Q: What does DFT (r2SCAN) give for the (-111) surface of K7LiPb8O12 (space group P1)?
A: The surface formation energy is 0.45 J/m2.

Task: estimate the DFT (r2SCAN) result for the (100) surface of CdZn3In2Al2As4S4 (space group Cmm2).
Answer: surface formation energy 0.61 J/m2

Task: estimate the r2SCAN+rVV10 result for Na₇Mg₈CdOF₂₃ (010) (space group Pm).
Answer: surface formation energy 0.76 J/m2

Task: estimate the r2SCAN+rVV10 result for SiTe₂ (112) (space group I4̄2d).
Answer: surface formation energy 0.53 J/m2